| formula | symmetry | case | method | result |
|---|---|---|---|---|
| ordered Nb0.5Ta0.5S0.25Se1.75 | P3m1, #156 | - | OFR2 | density of states within about 0.4 eV of the Fermi level 0.519 states/eV per atom |
| ordered Sr0.5Ca0.5Ni4Sn2 | I422, #97 | biaxial ε_∥ = +1.6%, (110) plane | r²SCAN | calculated band gap 0.00 eV |